According to r²SCAN, a Ga atom (bonded to 4 O; 3.73 Å from the defect) at an O vacancy holding one H (charge +1; as H on metal; the missing O was bonded to 2 In, 1 Ga and 1 Zn; nearest metals Ga at 1.7 Å, In at 2.4 Å, Zn at 2.6 Å, In at 2.8 Å and Zn at 3.2 Å) in amorphous form of InGaZnO$_{4}$ (remark: not checked against measurements; a learned potential made the glass; without the cell's charged background, about 0.2 eV higher per unit of positive charge; with the core hole its sign may differ) has an initial-state Ga 1s binding-energy shift (relative to its element's mean in the defect-free film) of -0.26 eV and an initial-state Ga 1s binding-energy shift (relative to the same atom without the defect) of 0.00 eV.
According to r²SCAN, a Ga atom (bonded to 4 O; 3.03 Å from the defect) at an O vacancy (charge +2; the missing O was bonded to 2 In and 2 Zn; nearest metals Zn at 1.7 Å, In at 2.6 Å, Ga at 3.0 Å, Zn at 3.1 Å and Zn at 3.2 Å) in amorphous indium gallium zinc oxide with an atomic ratio of In:Ga:Zn = 1:1:2 (remark: not checked against measurements; a learned potential made the glass; includes a lasting rearrangement of the glass; without the cell's charged background, about 0.2 eV higher per unit of positive charge; with the core hole its sign may differ) has an initial-state Ga 1s binding-energy shift (relative to its element's mean in the defect-free film) of -0.05 eV and an initial-state Ga 1s binding-energy shift (relative to the same atom without the defect) of 0.22 eV.
According to r²SCAN, a Ga atom (bonded to 4 O; 3.80 Å from the defect) (the higher in shift of 2 such) at an O vacancy holding one H (charge -1; as H on metal; the missing O was bonded to 4 Zn; nearest metals Zn at 1.6 Å, Zn at 1.8 Å, Zn at 1.9 Å, Zn at 2.1 Å and Zn at 2.9 Å) in amorphous Ga-Zn oxide (Ga:Zn = 1:2) (remark: not checked against measurements; a learned potential made the glass; it may ionize in a larger cell; metals trap two of the electrons, and in HSE06 such forms are almost never as stable as charge +1; without the cell's charged background, about 0.2 eV higher per unit of positive charge; with the core hole its sign may differ) has an initial-state Ga 1s binding-energy shift (relative to its element's mean in the defect-free film) of -0.75 eV and an initial-state Ga 1s binding-energy shift (relative to the same atom without the defect) of -0.33 eV.
According to r²SCAN, a Ga atom (bonded to 5 O; to 4 O without the defect; 2.63 Å from the defect) at interstitial H (charge -1; as a hydroxyl; nearest metals Ga at 2.6 Å, Ga at 2.6 Å, In at 2.8 Å, Ga at 3.1 Å and Ga at 3.1 Å) in amorphous In-Ga oxide (In:Ga = 1:5) (remark: not checked against measurements; a learned potential made the glass; metals trap two of the electrons, and in HSE06 such forms are almost never as stable as charge +1; without the cell's charged background, about 0.2 eV higher per unit of positive charge; with the core hole its sign may differ) has an initial-state Ga 1s binding-energy shift (relative to its element's mean in the defect-free film) of -0.17 eV and an initial-state Ga 1s binding-energy shift (relative to the same atom without the defect) of -0.27 eV.
According to r²SCAN, a Ga atom (bonded to 4 O; 3.60 Å from the defect) at an O vacancy holding two H (charge 0; as two H on metals; the missing O was bonded to 2 In, 1 Ga and 1 Zn; nearest metals Ga at 2.2 Å, Zn at 2.2 Å, In at 2.2 Å, In at 2.3 Å and In at 3.6 Å) in amorphous indium gallium zinc oxide with an atomic ratio of In:Ga:Zn = 10:1:1 (remark: not checked against measurements; a learned potential made the glass; with the core hole its sign may differ) has an initial-state Ga 1s binding-energy shift (relative to its element's mean in the defect-free film) of -0.07 eV and an initial-state Ga 1s binding-energy shift (relative to the same atom without the defect) of 0.05 eV.
At the r²SCAN level, a Ga atom (bonded to 4 O; 3.43 Å from the defect) at interstitial H (charge +1; as a hydroxyl; nearest metals Ga at 2.5 Å, Ga at 2.6 Å, Ga at 2.9 Å, Ga at 3.0 Å and Ga at 3.3 Å) in amorphous Ga2O3 (remark: not checked against measurements; a learned potential made the glass; without the cell's charged background, about 0.2 eV higher per unit of positive charge; with the core hole its sign may differ) shows an initial-state Ga 1s binding-energy shift (relative to its element's mean in the defect-free film) of 0.08 eV and an initial-state Ga 1s binding-energy shift (relative to the same atom without the defect) of 0.04 eV.
According to r²SCAN, a Ga atom (bonded to 4 O; 3.50 Å from the defect) at an O vacancy holding one H (charge -1; as H on metal; the missing O was bonded to 1 In, 1 Ga and 2 Zn; nearest metals In at 1.8 Å, Zn at 2.0 Å, Zn at 2.3 Å, Ga at 2.7 Å and Ga at 3.5 Å) in amorphous In-Ga-Zn oxide (In:Ga:Zn = 2:1:1) (remark: not checked against measurements; a learned potential made the glass; it may ionize in a larger cell; metals trap two of the electrons, and in HSE06 such forms are almost never as stable as charge +1; without the cell's charged background, about 0.2 eV higher per unit of positive charge; with the core hole its sign may differ) has an initial-state Ga 1s binding-energy shift (relative to its element's mean in the defect-free film) of -0.07 eV and an initial-state Ga 1s binding-energy shift (relative to the same atom without the defect) of 0.03 eV.
At the r²SCAN level, a Ga atom (bonded to 4 O; 2.84 Å from the defect) at an O vacancy holding two H (charge 0; as two H on metals; the missing O was bonded to 2 In and 1 Zn; nearest metals In at 2.0 Å, Zn at 2.3 Å, In at 2.4 Å, Ga at 2.8 Å and Ga at 3.4 Å) in amorphous indium gallium zinc oxide with an atomic ratio of In:Ga:Zn = 3:2:1 (remark: not checked against measurements; a learned potential made the glass; with the core hole its sign may differ) shows an initial-state Ga 1s binding-energy shift (relative to its element's mean in the defect-free film) of 0.31 eV and an initial-state Ga 1s binding-energy shift (relative to the same atom without the defect) of 0.15 eV.
At the r²SCAN level, a Ga atom (bonded to 4 O; 3.58 Å from the defect) at interstitial H (charge +1; as a hydroxyl; nearest metals Ga at 2.4 Å, In at 2.6 Å, Ga at 2.9 Å, In at 3.0 Å and In at 3.2 Å) in amorphous indium-gallium oxide (1:1 In:Ga) (remark: not checked against measurements; a learned potential made the glass; without the cell's charged background, about 0.2 eV higher per unit of positive charge; with the core hole its sign may differ) shows an initial-state Ga 1s binding-energy shift (relative to its element's mean in the defect-free film) of 0.04 eV and an initial-state Ga 1s binding-energy shift (relative to the same atom without the defect) of 0.07 eV.
According to r²SCAN, a Ga atom (bonded to 5 O; 2.77 Å from the defect) at interstitial H (charge -1; as a hydroxyl; nearest metals Zn at 2.4 Å, Ga at 2.5 Å, Ga at 2.6 Å, In at 2.8 Å and Ga at 2.8 Å) in amorphous indium gallium zinc oxide with an atomic ratio of In:Ga:Zn = 2:1:2 (remark: not checked against measurements; a learned potential made the glass; the structure isn't a minimum in HSE06; it may ionize in a larger cell; metals trap two of the electrons, and in HSE06 such forms are almost never as stable as charge +1; includes a lasting rearrangement of the glass; without the cell's charged background, about 0.2 eV higher per unit of positive charge; with the core hole its sign may differ) has an initial-state Ga 1s binding-energy shift (relative to its element's mean in the defect-free film) of -0.21 eV and an initial-state Ga 1s binding-energy shift (relative to the same atom without the defect) of 0.13 eV.
According to r²SCAN, a Ga atom (with a share of the trapped electrons; neighbours O at 1.87, 1.89 and 1.97 Å; nearest metal Ga at 2.38 Å; 3.97 Å from the defect) at interstitial H (charge -1; as a hydroxyl; nearest metals Ga at 2.4 Å, Ga at 2.4 Å, Ga at 2.5 Å, Ga at 2.5 Å and Ga at 2.6 Å) in amorphous gallium-zinc oxide (2:1 Ga:Zn) (remark: not checked against measurements; a learned potential made the glass; metals trap two of the electrons, and in HSE06 such forms are almost never as stable as charge +1; without the cell's charged background, about 0.2 eV higher per unit of positive charge; with the core hole its sign may differ) has an initial-state Ga 1s binding-energy shift (relative to its element's mean in the defect-free film) of 0.01 eV and an initial-state Ga 1s binding-energy shift (relative to the same atom without the defect) of -0.06 eV.
According to r²SCAN, a Ga atom (bonded to 5 O; 3.53 Å from the defect) at an O vacancy holding one H (charge -1; as H on metal; the missing O was bonded to 3 Ga; nearest metals Ga at 1.3 Å, Ga at 2.0 Å, Ga at 2.4 Å, Ga at 3.0 Å and Ga at 3.5 Å) in amorphous Ga-Zn oxide (Ga:Zn = 5:1) (remark: not checked against measurements; a learned potential made the glass; metals trap two of the electrons, and in HSE06 such forms are almost never as stable as charge +1; without the cell's charged background, about 0.2 eV higher per unit of positive charge; with the core hole its sign may differ) has an initial-state Ga 1s binding-energy shift (relative to its element's mean in the defect-free film) of -0.07 eV and an initial-state Ga 1s binding-energy shift (relative to the same atom without the defect) of -0.27 eV.
At the r²SCAN level, a Ga atom (bonded to 4 O; 3.01 Å from the defect) at an O vacancy holding two H (charge 0; as two H on metals; the missing O was bonded to 2 Ga and 1 Zn; nearest metals Ga at 1.9 Å, Ga at 2.0 Å, Zn at 2.2 Å, Ga at 3.1 Å and Ga at 3.2 Å) in amorphous indium gallium zinc oxide with an atomic ratio of In:Ga:Zn = 1:3:2 (remark: not checked against measurements; a learned potential made the glass; with the core hole its sign may differ) shows an initial-state Ga 1s binding-energy shift (relative to its element's mean in the defect-free film) of -0.42 eV and an initial-state Ga 1s binding-energy shift (relative to the same atom without the defect) of -0.08 eV.
At the r²SCAN level, a Ga atom (bonded to 5 O; to 4 O without the defect; 3.03 Å from the defect) at an O vacancy holding two H (charge 0; as two H on metals; the missing O was bonded to 2 In, 1 Ga and 1 Zn; nearest metals In at 2.1 Å, In at 2.1 Å, Ga at 2.3 Å, Zn at 2.8 Å and Ga at 3.3 Å) in amorphous indium gallium zinc oxide with an atomic ratio of In:Ga:Zn = 3:1:2 (remark: not checked against measurements; a learned potential made the glass; includes a lasting rearrangement of the glass; with the core hole its sign may differ) shows an initial-state Ga 1s binding-energy shift (relative to its element's mean in the defect-free film) of 0.35 eV and an initial-state Ga 1s binding-energy shift (relative to the same atom without the defect) of -0.01 eV.
According to r²SCAN, a Ga atom (bonded to 4 O; 2.67 Å from the defect) at interstitial H (charge -1; as H on metal; nearest metals In at 1.8 Å, Ga at 2.3 Å, Ga at 2.7 Å, Zn at 2.8 Å and Zn at 3.0 Å) in amorphous indium gallium zinc oxide with an atomic ratio of In:Ga:Zn = 4:2:3 (remark: not checked against measurements; a learned potential made the glass; usually not the lowest form at this charge; without the cell's charged background, about 0.2 eV higher per unit of positive charge; with the core hole its sign may differ) has an initial-state Ga 1s binding-energy shift (relative to its element's mean in the defect-free film) of -0.09 eV and an initial-state Ga 1s binding-energy shift (relative to the same atom without the defect) of 0.06 eV.
According to r²SCAN, a Ga atom (bonded to 4 O; 3.09 Å from the defect) at interstitial H (charge -1; as H on metal; nearest metals In at 1.8 Å, Ga at 2.1 Å, Ga at 3.1 Å, Ga at 3.4 Å and Ga at 3.7 Å) in amorphous indium-gallium oxide (1:2 In:Ga) (remark: not checked against measurements; a learned potential made the glass; usually not the lowest form at this charge; without the cell's charged background, about 0.2 eV higher per unit of positive charge; with the core hole its sign may differ) has an initial-state Ga 1s binding-energy shift (relative to its element's mean in the defect-free film) of -0.05 eV and an initial-state Ga 1s binding-energy shift (relative to the same atom without the defect) of -0.12 eV.